[GGA-PBEsol] orthorhombic AgIn4LiSn2Sr2 [Aem2, no. 39], 2 + 2 superlattice: density of states within about 0.4 eV of the Fermi level = 0.250 states/eV per atom
[LDA] orthorhombic InPbTi4 [Amm2, no. 38], 1 + 1 superlattice: density of states within about 0.4 eV of the Fermi level = 1.151 states/eV per atom
[BLYP] 1T-LiTiS2 [P-3m1]: density of states within about 0.4 eV of the Fermi level = 0.521 states/eV per atom
[WC] Mo2RhCo [Pmmn]: density of states within about 0.4 eV of the Fermi level = 0.952 states/eV per atom